Crystal & Symmetry & Theory & Result \\
\hline
SrSn3 & R3m & r²SCAN & decomposition energy ΔEd (compound minus competing phases) 60 meV atom⁻¹ \\
potassium lanthanum tungsten hydride KLaWH₉ & P-6m2 & r²SCAN & crystal density 4.34 g/cm3; decomposition energy ΔEd (compound minus competing phases) 31 meV atom⁻¹; cohesive energy per atom 3.10 eV/atom; density of states at the Fermi level 0.09 per eV per atom \\
MoTe4I & P-1 & rev-vdW-DF2 & net magnetic moment μ 0.0 Bohr magnetons per atom \\
intermetallic NaMnBi & P4/nmm & r2SCAN, averaged at 300 K & avg. mh* 0.49 m_e \\
V7CrB8P4 & P-6m2 & phonons alone in r2SCAN, at 300 K & electron MFP at 300 K from r²SCAN 6.6 nm \\
lead titanium oxide PbTiO₃ & Cmcm & r2SCAN+rVV10 & lowest optical phonon frequency ω_opt(Γ) -100 1/cm; top of the phonon spectrum at Γ with the LO–TO correction applied 725 1/cm \\
rhombohedral graphitic C₃N₄ & R3m & HSE06 & calculated direct band gap 2.80 eV \\
AgNbCl6 & C2 & r2SCAN, static, by perturbation theory & static powder d_eff 34.64 pm/V; largest static nonlinear optical coefficient d for parallel polarisations 58.72 pm/V \\
DySbOS2 & Pmn21 & r²SCAN & E_f -1.9 eV/atom \\
V3IrB4 & P-6m2 & phonons alone in r2SCAN, at 300 K & electron MFP at 300 K from r²SCAN 5.2 nm \\
intermetallic Li₃Pd₂Pt & P-3m1 & r²SCAN & net magnetic moment μ 0.0 Bohr magnetons per atom \\
lithium thallium antimonide Li₅Tl₂Sb & I4/mmm & r²SCAN & net magnetic moment μ 0.0 Bohr magnetons per atom \\